Calculated properties

Within r2SCAN+rVV10, a freestanding HfO₂ membrane with (111) faces and 5 cation layers, derived from the polar oIII polymorph (Pca2_1) (ε_biaxial = -3%, bare slab, polar axis ∥ [001], +/− faces defined by as-cut P) (remark: not checked against measurements; the film left that phase as it relaxed, and what it became depends on the search) is found to have an average metal–oxygen bond distance for O bonded to 3 cations at the positively poled surface of 2.18 Å, a ⟨q_Bader⟩ of O_3c at the positive polar surface of -1.34 e, an average metal–oxygen bond distance for O bonded to 4 cations at the positively poled surface of 2.17 Å and a ⟨q_Bader⟩ of O_4c at the positive polar surface of -1.34 e.